{"formula": "Nb6AuIn", "sg": "#200", "xc": "r2SCAN", "bulk elastic modulus [GPa]": 178}
{"formula": "MgAl2Se4", "sg": "#82", "xc": "HSE06", "calculated minimum vertical gap between the valence and conduction bands [eV]": 3.78}
{"formula": "GeNbCl5F3", "sg": "#2", "xc": "DD-r2SCANH with spin-orbit coupling", "calculated VBM–CBM gap [eV]": 4.9}
{"formula": "dittmarite-type KMgPO4·H2O", "xc": "r2SCAN", "magnetic moment per atom [Bohr magnetons per atom]": 0.0}